Computed values

Formula, Case, Method, Remark, Result
gas-phase dissociative ionization e⁻ + GeH2(NMe2)2 → GeH(NMe2)2⁺ + H + 2 e⁻, -, B2GP-PLYP-D3(BJ)//ωB97X-D3(BJ), not checked against measurements, thermochemical threshold energy at 0 K 9.09 eV
surface reaction CHC(CF3)O_ads → CC(CF3)O_ads + H_ads on single-crystal Rh(111), -, rev-vdW-DF2, -, C-H distance in the transition state (breaking bond) 1.61 Å; magnitude of the transition state's imaginary frequency (rigid slab) 822 cm-1; net Bader charge on the adsorbate in the transition state -0.69 e; zero-point correction to the forward barrier -0.13 eV
[HfF2(OH)2(H2O)2] dissolved in water, "octahedral, singlet", B3LYP-D4/C-PCM with 12 explicit outer waters, -, mean bond length from Hf to F 2.040 Å; mean bond length from Hf to hydroxide 2.004 Å; mean bond length from Hf to water 2.298 Å; number of hydrogen bonds donated to the outer waters 6; number of hydrogen bonds accepted from the outer waters 5
"AlN(0001), with NH2 on three in four of the top Al atoms and NH3 on the rest, carrying the product of N-H* + Mo(NtBu)2(NMe2)2 → N-Mo(NtBu)2(NMe2)* + HNMe2", "reaction Mo(NtBu)2(NMe2)* + H2 → MoH(NtBu)2* + HNMe2, 1.00 nm² cell, gas at 10 Pa", transition-state theory on ωB97M-V//r²SCAN+rVV10, not checked against measurements; the polar slab has an unscreened field; the precursor's own reaction is doubtful; the reference surface relaxed to a lower form, log10 of the reverse rate constant in s⁻¹ (250 °C) -3.3; Arrhenius activation energy of desorption of the gaseous product (250 °C) 0.42 eV; log10 of the rate constant of desorption of the gaseous product in s⁻¹ (250 °C) 11.9; log10 of the reaction probability per collision (250 °C) -20.1
"monoclinic HfO2(001) after fluorination, with 7.6 F atoms/nm² in bridge sites", "surface Hf atom (bonded to 4 O and 2 F, and to Cl of the adsorbate; 1.0 Å below the adsorbate-free surface's top heavy atom) beside intact adsorbed MoO2Cl2, coverage 0.95 per nm²", HSE06 ΔSCF on r²SCAN+rVV10 geometries, "its lab check passed, but had no case like this; one of several forms of this termination; the surface is metastable, as it has a lower form; partly dissociated, with a bond stretched by over 18%; less sure for a transition metal in a compound", core-level Hf 4f7/2 binding-energy shift (relative to the substrate's own line) 0.64 eV
polar orthorhombic HfO2 (space group 29) with cation-site Mg at 3.12% and compensating O vacancies on 1.56% of the O sublattice, "(001) film at -3% biaxial strain, one quasi-random Hf31MgO63 cell, lowest unconstrained path found for polarization reversal in 32 formula units", HSE06 on r²SCAN+rVV10 geometries, -, calculated band gap (at the transition state) 5.6 eV
Pca2₁ HfO2 with Y on 3.12% and Ta on 3.12% of the cation sites, "stress-free, one quasi-random Hf30YTaO64 cell, uniform polarization reversal with the polar and spacer layers swapping roles", r²SCAN+rVV10, this method missed its lab check; another path to the same state is lower; real films switch at far lower fields, intrinsic coercive field from the path's steepest slope (forward) 15.9 MV/cm; intrinsic coercive field from the path's steepest slope (backward) 16.3 MV/cm
perovskite-type SrSnO3, "(001) film at -3% biaxial strain, space group I4/mcm, pseudocubic axes a ≤ b", LDA, not checked against measurements, lattice constant a 3.886 Å; lattice constant b 3.886 Å; lattice constant c 4.142 Å; volume per formula unit 62.54 Å³; mean bond angle at the anions that join octahedra 160.9 degrees
the gas-phase dissociative ionization e⁻ + Hacac → CH3C(OH)CHCO⁺ + CH3 + 2 e⁻, parent molecule: acetylacetone (enol), ωB97M-V//ωB97X-D3(BJ), -, thermochemical threshold energy at 0 K 9.97 eV
Y-doped wurtzite Al0.75Sc0.25N with Y on 16.7% of cation sites, "(0001) film at -1% biaxial strain, one quasi-random Al28Sc12Y8N48 cell, uniform polarization reversal through the layered hexagonal structure", PBEsol, the same calculation in r2SCAN+rVV10 missed its lab check; real films switch at far lower fields, intrinsic coercive field from the path's steepest slope (forward) 22.1 MV/cm; intrinsic coercive field from the path's steepest slope (backward) 22.6 MV/cm
amorphous InGaZnO4 (cooled at 3 K/ps), "Zn atom (bonded to 4 O at 1.97 to 1.99 Å), defect-free, quenched sample 1", HSE06 on r²SCAN geometries, such values missed their lab check; a learned potential made the glass, quadrupole coupling C_Q of ⁶⁷Zn -18.2 MHz
"GaEt3 adsorbed on Si0.5Ge0.5(100)-(2×1), with one Cl on each dimer atom", "coverage 0.82 per nm², intact", HSE06-D3//r²SCAN+rVV10, "not checked against measurements; one random arrangement of the alloy; at best metastable, as a reacted form is lower in r2SCAN+rVV10", adsorption energy (negative if bound) -0.60 eV
4H-SiC, "H on the C site, 4H polytype, quasi-cubic (k) C site, charge +1, H relaxed off the site, no free-carrier scattering, 1e20 defects/cm³, averaged over directions", HSE06 (partly with r²SCAN force constants) + T-matrix and Boltzmann transport, "the same calculation in r2SCAN missed its lab check on dopants that give free carriers; the defect's scattering is probably a little low; from a small supercell, whose images affect the defect strongly; rough, as an atom is too loosely held to be harmonic", reduction of the lattice thermal conductivity at 300 K 74 %; added thermal resistivity at 300 K 6.1 m K/kW
"aqueous Ga(OH)2(H2O)-NHGa(OH)2(H2O) + HF2⁻ reaction (Ga–N cleavage, GaN cluster model)", "3 further explicit waters, etchant at 1 mol/L, a path on which the metal first binds the new group", r²SCAN-D4/SMD//B3LYP-D4, "this method missed its lab check; includes the metal's uptake of water; the metal may hold too few waters; forms with a further bridge, which can be much lower, were left out", Gibbs energy of the product complex relative to the separated reactants (25 °C) -43.3 kJ/mol
wurtzite GaN, "defect pair of Ge on the Ga site and O on the N site, charge 0, atom: Ge with 3 N at 1.99 to 2.00 Å, part of the defect", HSE06 ΔSCF on r²SCAN geometries, such values missed their lab check, core-level Ge 2p binding-energy shift (relative to Ge on Ga's site at charge +1) -1.99 eV
Si(100)-(2×1) surface with every surface dimer terminated by one H per atom, "etch step (*Si)SiH3 + *Si-H → *Si-*Si + SiH4(g), where the two that stay were already bonded before the step (SiH4 leaving, with a neighbour's H; once the site has reacted with 2 H2), 1.18 nm² cell", transition-state theory on rev-vdW-DF2//r²SCAN+rVV10, r2SCAN+rVV10 missed its lab check on barriers; a lower path may exist, log10 of the rate constant of crossing the barrier in s⁻¹ (25 °C) -18.1; log10 of the rate constant of crossing the barrier in s⁻¹ (250 °C) -4.6; log10 of the rate constant of crossing the barrier in s⁻¹ (600 °C) 2.7
reaction MoH2(EtCp)2* + H* → MoH2(EtCp)* + EtCpH* on Mo(110), EtCpH: 1-ethylcyclopentadiene, rev-vdW-DF2, "this method missed its lab check; a much lower path may exist; only an estimate, as no saddle converged", activation barrier from the separately adsorbed reactants 2.47 eV
gas-phase dissociative electron attachment e⁻ + SiH2(NEt2) → SiH(NEt2) + H⁻, -, r²SCAN-D4//ωB97X-D3(BJ), not checked against measurements, thermochemical threshold energy at 0 K 1.67 eV
gas-phase reaction BiH2(NEt2) → BiH3 + EtN=CHMe, -, ωB97M-V//PBE0-D3(BJ), not checked against measurements, reaction enthalpy at 298 K 39.0 kJ/mol; Gibbs energy of reaction at 298 K and 1 bar -10 kJ/mol; Gibbs energy of reaction at 500 K and 1 bar -44 kJ/mol; Gibbs energy of reaction at 700 K and 1 bar -77 kJ/mol
the reaction SiClCH3* → CH3* + SiCl* on Si-terminated IrSi(011) (axes b < a < c), -, rev-vdW-DF2, -, C-Si distance in the transition state (breaking bond) 2.21 Å; magnitude of the transition state's imaginary frequency (rigid slab) 227 cm-1; net Bader charge on the adsorbate in the transition state 0.41 e; zero-point correction to the forward barrier -0.05 eV
bare (10-10) face of hexagonal wurtzite ZnO, "reaction ZnCl2(CH3CN)2* + 2 H* (on O) → Zn vacancy holding 2 H + ZnCl2(CH3CN)2(g) at a top Zn atom (originally bonded to 3 O), 1.34 nm² cell", rev-vdW-DF2//r²SCAN+rVV10, not checked against measurements; a state may be metastable, desorption energy of the etch product 2.75 eV
the aqueous oxidation of the Si-Si bond of SiH2(SiH3)-SiH3 (a cluster model of silicon) by H2SO5, "3 further explicit waters, etchant at 1 mol/L, its parts already together, one-step oxidation", ωB97M-V/C-PCM//B3LYP-D4, this method missed its lab check; the change with temperature is unreliable, "log10 of the Eyring rate per bond in s⁻¹ (80 °C, 1 mol/L of preassociated etchant) -9.9; log10 of the Eyring rate per bond in s⁻¹ (130 °C, 1 mol/L of preassociated etchant) -8.1"
reaction Ti(N(CH3)2)2Cl* + AlH3Cl* → TiH(N(CH3)2)2Cl* + AlH2Cl* on Al-terminated γ-TiAl(110), -, optB88-vdW//rev-vdW-DF2, this method puts whole depositions too far uphill; a bond is so stretched that an adsorbate may be little more than its pieces, reaction energy (each species adsorbed separately) -0.17 eV
isolated neutral C–Hf atom pair, "lowest electronic state found, spin-unrestricted", scalar-relativistic MP2, unlike r2SCAN's, net number of unpaired spins (0.25 Å apart) 2; net number of unpaired spins (0.35 Å apart) 2; net number of unpaired spins (0.6 Å apart) 2; net number of unpaired spins (1.2 Å apart) 2
polar orthorhombic HfO2 (space group 29) with cation-site Mg at 9.38% and compensating O vacancies on 4.69% of the O sublattice, "stress-free, one quasi-random Hf29Mg3O61 cell, single domain, axis 1 the long one and 3 along the polarization as counted from fluorite", r²SCAN+rVV10, not checked against measurements; functionals disagree widely, piezoelectric constant e33 -0.91 C/m²
N on O's site in amorphous In-Ga-Zn oxide (In:Ga:Zn = 5:1:6), "at an O site originally bonded to Zn at 1.99 Å, In at 2.05 Å, Zn at 2.12 Å, In at 2.31 Å", r2SCAN, "a learned potential made the glass; not checked against measurements, and a related check on crystals missed; one site in one model; in a larger cell the conduction band may take its electrons", "reaction energy of filling the O vacancy (negative if favourable) (from ½N2, charge 0 when empty and -1 when filled, Fermi level at the conduction band minimum) 1.35 eV; reaction energy of filling the O vacancy (negative if favourable) (from ½N2, charge +2 when empty and -1 when filled, Fermi level at the conduction band minimum) 1.46 eV"
elementary step Ru(CH3C(CH2)C(CH2)CH2)_ad → Ru_ad + CH3C(CH2)C(CH2)CH2_ad on aluminum-terminated RuAl(100), -, rev-vdW-DF2, DFT didn't follow the whole path, Ru-C distance in the transition state (breaking bond) 2.08 Å; magnitude of the transition state's imaginary frequency (rigid slab) 55 cm-1; net Bader charge on the adsorbate in the transition state -1.96 e; zero-point correction to the forward barrier -0.02 eV
w-AlP with a 180° domain wall on (21-30), "an IDB* with a kink every 2½ cells, whose step moves those kinks, at -3% biaxial strain across the polar axis", r2SCAN, not checked against measurements, wall energy 281.8 mJ/m²; barrier for the whole wall to move one step 195.5 mJ/m²; change in polarization across the wall 197.1 μC/cm²
a-SiO2 with an OH site density of 4.1 sites/nm², "reaction O-H* + MoCp2H2 → O-MoH(C5H5)2* + H2 (MoCp2H2 = bis(cyclopentadienyl)dihydridomolybdenum), 1.45 nm² cell, gas at 10 Pa", transition-state theory on r²SCAN+rVV10, this method missed its lab check on sticking probabilities; a higher saddle may lie on the way; one patch of a glass that a learned potential made; the adsorbed and transition states count from slightly different forms of the surface; the reference surface relaxed to a lower form; the slab has a lower form; the surface rearranged as it relaxed, Arrhenius activation energy of the reaction from the adsorbed state (250 °C) 1.39 eV; log10 of the prefactor of the reaction from the adsorbed state in s⁻¹ (250 °C) 13.0; log10 of the rate constant of the reaction from the adsorbed state in s⁻¹ (250 °C) -0.4
vanadium on Mo's site beside a vacancy of Se in free-standing monolayer 2H-MoSe2, -, rev-vdW-DF2, not checked against measurements, "formation energy when neutral (from bcc V, bcc Mo and solid Se) 2.74 eV"
P2 adsorbed on Al-terminated θ-CuAl2(001), -, optB88-vdW//rev-vdW-DF2, "the same calculation in rev-vdW-DF2 missed its lab check; the surface itself rearranges; some starts fell apart, so it may be short-lived", formation energy (against PH3(g) and H2(g)) -1.83 eV
gas-phase ion-pair formation e⁻ + CuCp(NH3) → CuCp⁻ + NH3⁺ + e⁻, -, PBE0-D3(BJ)//ωB97X-D3(BJ), not checked against measurements; a structure keeps a stray imaginary mode, thermochemical threshold energy at 0 K 10.61 eV